First-principles data

Calculations on gallium-site indium in gallium phosphide [No. 166] (1 out of 26) with WC (remark: doubtful: it includes the strain energy of another functional's geometry) yield a substitution energy of 0.41 eV.
With GGA-PBEsol, we obtain for antimony-site arsenic in cubic aluminum antimonide (1 out of 16) a substitution energy of -0.48 eV.
With PET-OMAD-S (machine-learned potential), we obtain for niobium-site tungsten in TaNbO5 [No. 10] (1 out of 4) a substitution energy of 1.82 eV.
With GGA-PBEsol, we obtain for selenium on a lattice site in sulfur [No. 154] (1 out of 27) (remark: doubtful: it includes the strain energy of another functional's geometry) a substitution energy of 0.20 eV.
Calculations on Zn substituting for Co in CoTe2 [Pnnm] (1 in 8) with AM05 (remark: doubtful: it includes the strain energy of another functional's geometry) yield a substitution energy of 0.76 eV.
With GGA-PBE, we obtain for Bi substituting for Se in a sheet of PtSSe (1 in 12) (remark: doubtful: it includes the strain energy of another functional's geometry) a substitution energy of 1.22 eV.
Calculations on tin on a lattice site in bcc tantalum (1 out of 32) with PET-MAD-S 1.6 (machine-learned potential) yield a substitution energy of -0.17 eV.
Calculations on Si substituting for Al (site 1 of 3) in InAl3N4 [P3m1] (1 in 12) with optB86b-vdW (remark: doubtful: it includes the strain energy of another functional's geometry) yield a substitution energy of 1.64 eV.
With GGA-PBE, we obtain for sulfur-site bromine in Li2Mg3As2S [No. 123] (1 out of 4) (remark: doubtful) a substitution energy of 0.64 eV.
With PBE+D3, we obtain for arsenic-site tellurium (site 2 of 3) in Ca2Be4As3P [No. 1] (1 out of 15) (remark: doubtful: it includes the strain energy of another functional's geometry) a substitution energy of 0.97 eV.
With DFT-LDA, we obtain for iodine-site tellurium in CsBa2PI2 [No. 187] (1 out of 8) a substitution energy of 1.73 eV.
Calculations on tin-site antimony in ilmenite zinc metastannate (1 out of 8) with GGA-PBE (remark: doubtful) yield a substitution energy of 1.14 eV.
With GGA-PBEsol, we obtain for Ca substituting for Na in NaHF2 [R-3m] (1 in 8) a substitution energy of 0.34 eV.
Calculations on nitrogen-site carbon (next to 1 Al and 3 Sc) in ScAlN2 [No. 156] (1 out of 18) with GGA-PBEsol yield a substitution energy of 5.10 eV.
Calculations on silicon-site aluminum (next to 4 Pd, 4 Si and 3 Ti) in TiPdSi2 [No. 31] (1 out of 16) with PET-OMat-S (machine-learned potential) yield a substitution energy of -0.61 eV.
Calculations on silicon-site bismuth in YScSi2O7 [No. 5] (1 out of 6) with vdW-DF-cx (remark: doubtful: it includes the strain energy of another functional's geometry) yield a substitution energy of 8.02 eV.